Computed values

Compound & Symmetry & Functional & Result \\
\hline
BaZn2(BO3)2 & P212121 & r²SCAN & average QTAIM atomic volume of Ba 24.5 Å3; average QTAIM atomic volume of Zn 10.5 Å3; average QTAIM atomic volume of B 1.6 Å3; average QTAIM atomic volume of O 15.0 Å3 \\
PaBiSi2O8 & I-4m2 & r²SCAN & effective hole mass parallel to the ab plane 0.53 m_e; hole effective mass along c 5.1 m_e \\
LaPt2ZnGa & I-4m2 & r²SCAN & imaginary part of the interband dielectric function at 0.5 eV 83; imaginary part of the interband dielectric function at 0.75 eV 47; imaginary part of the interband dielectric function at 1 eV 35; imaginary part of the interband dielectric function at 1.25 eV 26; imaginary part of the interband dielectric function at 1.5 eV 15; imaginary part of the interband dielectric function at 2 eV 8.1 \\
Al17La2 & R-3m & r²SCAN & calculated bandgap energy 0.0 eV \\
BiBa3I3 & Pm-3m & r²SCAN+rVV10 & average QTAIM atomic volume of Ba 30.6 Å3; average QTAIM atomic volume of Bi 64.7 Å3; average QTAIM atomic volume of I 59.4 Å3 \\
SrRhGe & P4/nmm & r²SCAN+rVV10 & bulk elastic modulus 36 GPa \\
GaNH2 & P3m1 & r²SCAN+rVV10 & electron mass m* in the basal (ab) plane 0.29 m_e; electron m* (∥ c) 0.37 m_e \\
LaPd7O12 & Im-3 & r²SCAN & NN Pd–O separation 2.00 Å; NN La–O separation 2.63 Å \\
PuTcF7 & P21 & HSE & calculated min. direct gap 2.23 eV \\
NiBa2AsN & P4/mmm & r²SCAN & intensity reflection coefficient at 450 nm 31 %; intensity reflection coefficient at 550 nm 43 %; intensity reflection coefficient at 633 nm 44 %; intensity reflection coefficient at 650 nm 44 % \\
IrRh3Sr2 & R-3m & r²SCAN & ε′(633 nm) -15; imaginary relative permittivity (2nk) at 633 nm 22 \\
In6Sc5La & Immm & r²SCAN & formation energy from the elements -0.5 eV/atom \\
La2AlSn & P21/m & r²SCAN & size of the spin moment per lanthanum atom with spin-orbit interaction included 0.17 Bohr magnetons; net spin magnetic moment including spin–orbit interaction 0.98 μB per formula unit \\
Mn2RuN & R3m & r²SCAN & normalized volume derivative of the magnetic moment, (V/M)(dM/dV) 1.43; bulk modulus under hydrostatic loading 167 GPa \\
AlCu3 & R-3m & r²SCAN & Al NQCC (absolute value) 0.927 MHz; highest nuclear quadrupole resonance frequency of aluminum 0.278 MHz \\
La2Pd3AuAl4 & P-4m2 & r²SCAN & formation energy from the elements -0.9 eV/atom \\
C5H12MgN2O9 & P-1 & r²SCAN+rVV10 & VB1–VB2 splitting 0.32 eV \\
Sr2CoN & P4/mmm & r²SCAN+rVV10 & product of resistivity and electron mean free path along the least favourable axis 48.7 ×10⁻¹⁶ Ω m² \\
Tl2Zr6H & Fm-3m & r²SCAN & small-sphere absorption in water over the 400–700 nm range 17 μm²/μm³; small-sphere absorption in water over the 700–1350 nm range 4.6 μm²/μm³ \\
RbAuH & Cmmm & r²SCAN+rVV10 & formation energy relative to the convex hull 42 meV atom⁻¹; E_coh 2.57 eV/atom; density 6.66 g/cm3; ΔH_f (incl. SOC) -0.242 eV/atom \\
SnAuYTe3 & Pnma & r²SCAN+rVV10 & electron effective mass along [010] 0.56 m_e; electron effective mass along the a axis 0.75 m_e; electron m* (∥ c) 0.83 m_e \\
NdB4 & P4/mbm & r²SCAN & product of resistivity and electron mean free path along the least favourable axis 47.0 ×10⁻¹⁶ Ω m² \\
Ga2ZnPt9 & P4/mmm & r²SCAN & V_zz(Zn) 0.10 ×10²¹ V/m²; EFG asymmetry (Zn) 0.00; Zn NQCC (absolute value) 0.303 MHz; highest nuclear quadrupole resonance frequency of zinc 0.091 MHz; V_zz(Ga) -0.08 ×10²¹ V/m²; EFG asymmetry (Ga) 0.00 \\
Al2Cu2La3 & Immm & r²SCAN & spectral width of the indefinite-permittivity range 0.00 eV; absorptive part ε_2 of the interband dielectric function averaged from 800 to 2500 nm 44 \\
LaNiIrSnP & P4/nmm & r²SCAN & partial DOS of P 3p states at E_F per eV and P atom 0.36 \\
MnNa3F7 & Cm & r²SCAN+U & net magnetization 0.25 T \\
BiAg5 & Cmmm & r²SCAN & elastic stiffness C11 104 GPa; elastic stiffness C12 75.6 GPa; elastic stiffness C13 78.3 GPa; elastic stiffness C22 97.8 GPa; elastic stiffness C23 75.7 GPa; elastic stiffness C33 103 GPa \\
BiSn2Au4Sb & I4/mmm & r²SCAN & formation energy from the elements 0.0 eV/atom \\
NaRb2I3 & Immm & r²SCAN+rVV10 & formation energy from the elements -1.6 eV/atom \\
BiRhLa & Pnma & r²SCAN & NN Rh–Bi separation 2.78 Å; NN La–Rh separation 3.03 Å \\
In3Pd4Y & P4/mmm & r²SCAN & plasma energy 5.98 eV; RMS Fermi velocity 7.90 ×10⁵ m/s; ρ·λ 11.1 ×10⁻¹⁶ Ω m²; minimum plasma frequency 5.90 eV; Drude plasma energy (maximum over directions) 6.02 eV; ρλ product along the best axis 11.0 ×10⁻¹⁶ Ω m² \\
Ho5Pd2In4 & Pbam & r²SCAN & partial DOS of Ho 5d states at E_F per eV and Ho atom 0.78; partial DOS of Pd 4d states at E_F per eV and Pd atom 0.11; partial DOS of In 5s states at E_F per eV and In atom 0.031; partial DOS of In 5p states at E_F per eV and In atom 0.37 \\